Calculated properties

SOGGA predicts that Al-site Ge in AlCr3Hf2 (space group R-3m, No. 166) (1 of 4 replaced) has a substitution energy of -0.94 eV. LDA gives Rb2Se5 (space group C2/m) a harmonic average of the effective mass of holes over crystal directions of 0.541 m0.